{"formula": "β-PtI2", "sg": "P21/c, No. 14", "case": "(010) surface, 17.0 Å film", "xc": "GGA-PBE", "calculated band gap Eg [eV]": 0.5}
{"formula": "rock-salt SnTe", "sg": "Fm-3m", "case": "(110) surface, 6.8 Å film", "xc": "HSE06", "calculated band gap Eg [eV]": 0.0, "measured": "bulk SnTe (NaCl type, Fm-3m): band gap = 0.18 eV (at L)"}